- clean GaAs(110) surface, surface As atom (bonded to 2 Ga, and to O of the adsorbate; 0.1 Å above the adsorbate-free surface's top heavy atom) beside reacted H2O2 (split into H2O (on Ga) and O (on As and Ga)), θ = 0.74 nm⁻²: r2SCAN+rVV10 (remark: other products may be lower) As-Ga bond length (min) 2.45 angstrom, max. As-Ga bond distance 2.46 angstrom, r(As_surf–O_ads) 1.87 angstrom